First-principles data

Compound & System & Functional & Remark & Initial-state O 1s core-level binding energy shift relative to the O average in the defect-free film [eV] & O 1s binding energy shift without final-state effects, relative to the same atom in the absence of the defect [eV] \\
\hline
amorphous In-Zn-O with In:Zn = 1:5 & O atom (bonded to 4 Zn; 2.76 Å from the defect) at an O vacancy with one H 3.5 Å away (charge -1; as H on metal; the missing O was bonded to 1 In and 3 Zn; the metals nearest to the vacant site are In at 1.6 Å, Zn at 1.9 Å, Zn at 2.6 Å, Zn at 2.6 Å and Zn at 3.0 Å) & r²SCAN & not checked against measurements; a learned potential made the glass; metals trap two of the electrons, and in HSE06 such forms are almost never as stable as charge +1; includes a lasting rearrangement of the glass; without the cell's charged background, about 0.2 eV higher per unit of positive charge; with the core hole its sign may differ & -0.29 & -0.23 \\
amorphous Ga$_{2}$O$_{3}$ (a-Ga$_{2}$O$_{3}$) & O atom (bonded to 3 Ga; 2.70 Å from the defect) at an O vacancy holding one H (charge -1; as H on metal; the missing O was bonded to 3 Ga; nearest metals Ga at 1.5 Å, Ga at 1.7 Å, Ga at 2.0 Å, Ga at 3.1 Å and Ga at 3.3 Å) & r²SCAN & not checked against measurements; a learned potential made the glass; metals trap two of the electrons; without the cell's charged background, about 0.2 eV higher per unit of positive charge; with the core hole its sign may differ & -0.02 & -0.14 \\